Within PBE, intermetallic TiMo3 (Fm-3m, #225) is found to have an atomic volume of 15.7 Å³/atom.
Within LDA, GeMgN2 (P3m1, #156) is found to have an atomic volume of 11.7 Å³/atom.